DFT results

Task: estimate the ωB97X-D3(BJ) result for gaseous SnCl3(hfac)⁺ (doublet, cation of: trichloro(hexafluoroacetylacetonato)tin).
Answer: widest Cl–Sn–O angle 161 ° and bond angle ∠(O–Sn–O) 70 °